Simulation summary

Crystal; Space group; Case; Method; Remark; Result
CMoNTa; P3m1; -; r²SCAN+SOC; -; "near-Fermi-level density of states (DOS, window half-width ≈ 0.2 eV) 0.237 states/eV per atom; average v_F 3.558 10⁵ m/s"
HfTaC2; P4/mmm; (110) surface, 6.8 Å film; DFT-PBE; -; near-Fermi-level density of states (DOS, window half-width ≈ 0.2 eV) 0.275 states/eV per atom
Sr₂N (strontium subnitride); R3̄m; (112̄0)-oriented surface, 9.5 Å thick film; DFT-PBE; -; near-Fermi-level density of states (DOS, window half-width ≈ 0.2 eV) 0.373 states/eV per atom
CoNi(110); P4/mmm; 3.5 Å thick film; DFT-PBEsol; -; "near-Fermi-level density of states (DOS, window half-width ≈ 0.2 eV) 1.577 states/eV per atom; spin polarization P close to the Fermi level -78.08 %; maximum atom-resolved spin moment 1.878 μB"
Al₂NbNi(100); I4̄m2; 7.5 Å thick film; DFT-r2SCAN; -; near-Fermi-level density of states (DOS, window half-width ≈ 0.2 eV) 0.821 states/eV per atom
Ni₂Pt; -; (110) thin film, approx. thickness: 8 Å, orientation: {100} (parent cubic basis), substitution: Fe for outermost Pt; DFT-PBEsol; -; "near-Fermi-level density of states (DOS, window half-width ≈ 0.2 eV) 1.157 states/eV per atom; spin polarization P close to the Fermi level -64.02 %; maximum atom-resolved spin moment 3.079 μB"
Au₆Cu(112̄0); R3̄m; 4.4 Å thick film; DFT-PBEsol; doubtful; near-Fermi-level density of states (DOS, window half-width ≈ 0.2 eV) 0.306 states/eV per atom
alpha-diplatinum silicide(101); -; 16.4 Å thick film; DFT-PBEsol; -; near-Fermi-level density of states (DOS, window half-width ≈ 0.2 eV) 0.292 states/eV per atom
FeTi; -; (110) thin film, ~8 Å thick; DFT-r2SCAN; -; near-Fermi-level density of states (DOS, window half-width ≈ 0.2 eV) 0.777 states/eV per atom
CaNi₂Si; P6₃/mmc; -; DFT-PBE; -; near-Fermi-level density of states (DOS, window half-width ≈ 0.2 eV) 0.561 states/eV per atom
Fe5Ni; R-3m; -; DFT-PBE; -; "near-Fermi-level density of states (DOS, window half-width ≈ 0.2 eV) 0.938 states/eV per atom; spin polarization P close to the Fermi level -48.27 %; maximum atom-resolved spin moment 2.806 μB"
CsCl-type ruthenium monosilicide(110); Pm3̄m; 6.2 Å thick film; DFT-PBEsol; -; near-Fermi-level density of states (DOS, window half-width ≈ 0.2 eV) 0.521 states/eV per atom
CN₂Nb₃; Immm; -; optB88-vdW; -; near-Fermi-level density of states (DOS, window half-width ≈ 0.2 eV) 0.432 states/eV per atom
MoN (molybdenum mononitride); I4/mmm; (101)-oriented surface, 5.5 Å thick film; DFT-PBE; -; near-Fermi-level density of states (DOS, window half-width ≈ 0.2 eV) 0.803 states/eV per atom
Y2C; -; (11-20) film, about 7 Å thick, with Lu for the outermost Y; DFT-PBE; -; near-Fermi-level density of states (DOS, window half-width ≈ 0.2 eV) 0.801 states/eV per atom
B2 ScAl; Pm-3m; (110) surface, 21.3 Å film; DFT-r2SCAN; -; near-Fermi-level density of states (DOS, window half-width ≈ 0.2 eV) 0.453 states/eV per atom